r²SCAN molecular dynamics gives one impact of a neutral 50 eV Ar atom on amorphous SiO2 slab bearing 1.4 free OH groups per square nanometer (incident at 55° from the normal, on a line that passes 1.36 Å from O 3.6 Å below the top and 1.60 Å from O 4.2 Å below the top, slab at 0 K, depths below the host's highest atom, negative above it) (remark: the total energy wasn't well conserved; one trajectory, not a mean; a learned potential made the glass) a kinetic energy carried by the projectile 26 fs into the trajectory of 49.51 eV, a kinetic energy carried by the projectile 30.2 fs into the trajectory of 49.50 eV, a kinetic energy carried by the projectile 55.5 fs into the trajectory of 45.23 eV, a kinetic energy carried by the projectile 74.7 fs into the trajectory of 16.48 eV, a kinetic energy carried by the projectile 85.9 fs into the trajectory of 3.90 eV and a kinetic energy carried by the projectile 301.3 fs into the trajectory of 1.00 eV. r²SCAN molecular dynamics predicts that one impact of a neutral 50 eV Ar atom on clean Mo(110) surface (55° off-normal incidence, aimed along a line 1.26 Å from one top-layer Mo atom and 1.00 Å from another, substrate temperature 0 K, depths relative to the highest substrate atom, negative above it) (remark: one trajectory, not a mean) has a kinetic energy carried by the projectile 78.8 fs into the trajectory of 30.16 eV.